* pristine Ta(110), ordered monolayer of the phosphonic acid C12H27O3P (R-PO(OH)2 → RPO3H* + ½ H2, R = dodecyl), 3.72 molecules per nm², 2 per cell: rev-vdW-DF2 mean number of bonds to the surface 3 per molecule
* short-circuited TiN(111)/Pca2_1-ZrO2(001)/TiN(111) heterostructure with each electrode terminated by its Ti plane, 8 cation planes thick, rock-salt TiN strained to fit the film, abrupt single-domain model, polarization counted from cubic fluorite, with 1 O added for each outermost cation at its top interface, polarized toward the top interface: RPBE on r²SCAN+rVV10 geometries (remark: not checked against measurements; a band edge is near the Fermi level in r2SCAN+rVV10, so carriers may spill into the film in the reference capacitor; electrons in the film probably pin an interface's barrier in the reference capacitor) shift of the top interface's electron barrier from the stoichiometric interface's 0.82 eV
* one C atom on free-standing graphene with a Stone-Wales defect: HSE06-D3(BJ) on r²SCAN+rVV10 geometries (remark: r2SCAN+rVV10 missed the one such barrier measured; bonds of the sheet break open; a trap on the path costs more to leave; only between two bound sites, not for getting free; leaving the opening costs more; changing places with one of the sheet's atoms may be far easier; partly strain, at r2SCAN+rVV10's lattice constant) barrier to pass through the sheet from where it lands 0.33 eV
* 2L GaSe in the parallel AbbA BccB structure, at -4% biaxial strain, sites lettered from the bottom, anions in capitals: r²SCAN+rVV10 (remark: not checked against measurements) valence band maximum relative to the vacuum above (at 0.20 of the way from Γ to K) -5.991 eV, share of the valence band maximum on layer 1 from the bottom 49 %, share of the valence band maximum on layer 2 from the bottom 51 %, conduction band minimum relative to the vacuum above (at K) -3.546 eV, share of the conduction band minimum on layer 1 from the bottom 97 %, share of the conduction band minimum on layer 2 from the bottom 3 %
* diamond-cubic germanium, I_Ge center, charge +1, no free-carrier scattering: HSE06 (partly with r²SCAN force constants) + T-matrix and Boltzmann transport (remark: the same calculation in r2SCAN missed its lab check on dopants that give free carriers; rough, as its electronic state depends on the k-points; the force constants are rough) lattice thermal conductivity at 300 K (1e17 defects/cm³) 66.2 W/(m K), lattice thermal conductivity at 300 K (1e18 defects/cm³) 64.1 W/(m K), lattice thermal conductivity at 300 K (1e19 defects/cm³) 52.9 W/(m K), lattice thermal conductivity at 300 K (1e20 defects/cm³) 28.6 W/(m K)
* the aqueous cleavage of the Al-O bond of Al(OH)2(H2O)-OSi(OH)3 (a cluster model of a silicate of Al) by acid hydrolysis with H3O⁺, 3 further explicit waters, etchant at 1 mol/L, hydrolysis: r²SCAN-D4/SMD//B3LYP-D4 (remark: this method missed its lab check; includes the metal's uptake of water; the metal may hold too few waters; forms with a further bridge, which can be much lower, were left out) Gibbs energy of the reactant complex relative to the separated reactants (25 °C) -24.8 kJ/mol, Gibbs energy of the product complex relative to the separated reactants (25 °C) -3.0 kJ/mol
* beta-Ga2O3 (C2/m), Hf on Ga's site next to interstitial O, charge 0, spin 1/2, on the Ga site with 6 O at a mean 2.00 Å, about C1 symmetry, nucleus: Ga with 5 O at 1.86 to 2.00 Å, 2.0 Å from the atom with the most spin: HSE06 (remark: this charge is never the stable one; the isotropic part lacks core polarization) isotropic ⁶⁹Ga hyperfine coupling a -93.6 MHz, axial ⁶⁹Ga hyperfine coupling b (A∥ = a + 2b) -2.32 MHz
* m-zirconium(IV) oxide, Zn_Zr center, net spin 2 μB at charge +2 and 1 μB at charge +1: HSE06 + one-dimensional multiphonon theory (remark: the same atoms are lower as another defect; one charge is never the lowest (negative U); the host also self-traps holes; from an extrapolated curve; such values missed their lab check badly, and real capture can be far faster) direct multiphonon capture cross-section at 300 K (hole capture at charge +1) 1.5e-17 cm², direct multiphonon capture cross-section at 150 K (hole capture at charge +1) 1.2e-18 cm², direct multiphonon capture cross-section at 450 K (hole capture at charge +1) 4.9e-17 cm², direct multiphonon capture coefficient at 300 K (hole capture at charge +1) 9.5e-11 cm³/s, activation energy of the capture cross-section near 300 K (hole capture at charge +1) 0.08 eV